Calculated properties

[r2SCAN meta-GGA] amorphous-phase InGaZnO₄, O atom (bonded to 1 In, 1 Ga and 1 Zn; 3.91 Å from the defect) at interstitial H (charge -1; as a hydroxyl; nearest metals Zn at 2.2 Å, Ga at 2.4 Å, Ga at 2.6 Å, In at 2.7 Å and Ga at 3.1 Å) (remark: not checked against measurements; a learned potential made the glass; the structure isn't a minimum in HSE06; metals trap two of the electrons, and in HSE06 such forms are almost never as stable as charge +1; includes a lasting rearrangement of the glass; without the cell's charged background, about 0.2 eV higher per unit of positive charge; with the core hole its sign may differ): O 1s binding energy shift in the initial-state approximation, relative to the O mean in the pristine film = 0.00 eV, O 1s binding energy shift in the initial-state approximation, relative to the same atom without the defect = 0.15 eV